First-principles data

ωB97M-V with measured sublimation enthalpies predicts that the reaction Ru(acac)2(CO)2(g) + 18 H2O(g) → Ru(s) + 12 CO2(g) + 25 H2(g) (acac: acetylacetonate) (remark: this method missed its lab check) has a reaction enthalpy ΔH at T = 298 K of 7.94 eV.

ωB97M(2) with measured sublimation enthalpies and rev-vdW-DF2's formation energy of the solid gives the reaction NbH3Cp2(g) + Si2Cl6(g) + 5/2 H2(g) → NbSi2(s) + 2 CpH(g) + 6 HCl(g) (remark: the same calculation in ωB97M-V missed its lab check) a reaction enthalpy ΔH at T = 298 K of 3.79 eV.

ωB97M-V with measured sublimation enthalpies and rev-vdW-DF2's formation energy of the solid gives the reaction 5 Rh(acac)(CO)2(g) + 3 SiHCl3(g) + 11/2 H2(g) → Rh5Si3(s) + 5 CH3CCH(g) + 5 CH2CO(g) + 10 CO(g) + 9 HCl(g) + 5 H2O(g) (acac: acetylacetonate) (remark: this method missed its lab check) a reaction enthalpy ΔH at T = 298 K of 15.74 eV.

ωB97M(2) with measured sublimation enthalpies and rev-vdW-DF2's formation energy of the solid gives the reaction Ru(Me-amd)2(CO)2(g) + 2 [Al(CH3)2Cl]2(g) → RuAl2(s) + 2 Al(CH3)Cl2(g) + 2 CH3CHNCH3(g) + CH2NH(g) + HCN(g) + 2 CO(g) + 6 CH3(g) (Me-amd: N,N'-dimethylacetamidinate) (remark: the same calculation in ωB97M-V missed its lab check) a reaction enthalpy ΔH at T = 298 K of 15.34 eV.

ωB97M(2) with measured sublimation enthalpies gives the reaction MoCp(CO)2(NO)(g) + 11 N2O(g) → Mo(s) + 7 CO2(g) + 5/2 H2(g) + 23/2 N2(g) (remark: the same calculation in ωB97M-V missed its lab check) a reaction enthalpy ΔH at T = 298 K of -35.30 eV.

CCSD(T) with measured sublimation enthalpies predicts that the reaction Ir(CH2CHCHCH2)Cp(g) + N2H4(g) → Ir(s) + 9/2 C2H2(g) + 3 H2(g) + N2(g) has a reaction enthalpy ΔH at T = 298 K of 7.13 eV.

ωB97M-V with measured sublimation enthalpies and rev-vdW-DF2's formation energy of the solid predicts that the reaction Ir(CH2CHCH2)(CO)3(g) + 2 Al(CH3)2Cl(g) → IrAl(s) + Al(CH3)Cl2(g) + CH3CHCH2(g) + 3/2 C2H2(g) + 3 CO(g) + 5/2 H2(g) (remark: this method missed its lab check) has a reaction enthalpy ΔH at T = 298 K of 3.35 eV.

ωB97M-V with measured sublimation enthalpies and rev-vdW-DF2's formation energy of the solid predicts that the reaction Ru(chd)(CO)3(g) + 3 [Al(N(CH3)2)3]2(g) → RuAl6(s) + chd(g) + 9 HN(CH3)2(g) + 9 CH3NCH2(g) + 3 CO(g) (chd: 1,3-cyclohexadiene) (remark: this method missed its lab check) has a reaction enthalpy ΔH at T = 298 K of 21.27 eV.

CCSD(T) with measured sublimation enthalpies predicts that the reaction Ta(CH3)3Cl2(g) + H2(g) → Ta(s) + 3 CH3(g) + 2 HCl(g) has a reaction enthalpy ΔH at T = 298 K of 5.84 eV.

CCSD(T) with measured sublimation enthalpies and rev-vdW-DF2's formation energy of the solid predicts that the reaction Ru(tmm)(CO)3(g) + 4 SiHCl3(g) → RuSi(s) + 3 SiCl4(g) + 2 C2H2(g) + 3 CO(g) + 3 H2(g) (tmm: trimethylenemethane) has a reaction enthalpy ΔH at T = 298 K of 4.07 eV.

CCSD(T) with measured sublimation enthalpies and rev-vdW-DF2's formation energy of the solid predicts that the reaction Mo(C6H6)2(g) + 2/3 Si3H8(g) → MoSi2(s) + 2 C6H6(g) + 8/3 H2(g) has a reaction enthalpy ΔH at T = 298 K of -3.80 eV.

ωB97M(2) with measured sublimation enthalpies and rev-vdW-DF2's formation energy of the solid predicts that the reaction TiCl4(g) + 13 AlH(CH3)2(g) → Al3Ti(s) + 6 Al(CH3)3(g) + 4 Al(CH3)2Cl(g) + 13/2 H2(g) (remark: the same calculation in ωB97M-V missed its lab check) has a reaction enthalpy ΔH at T = 298 K of -7.74 eV.